According to r2SCAN+rVV10, Im-3m Na(110) on Pnma Np(010) has a work of separation of 1.11 J/m², a shortest distance across of 3.17 Å and a contact potential of -0.731 eV.

At the r2SCAN+rVV10 level, cubic NiAl (110)/cubic BaNbO3 (100), coincidence cell 3 shows a work of separation of 1.88 J/m², a shortest distance across of 2.11 Å and a contact potential of 2.34 eV.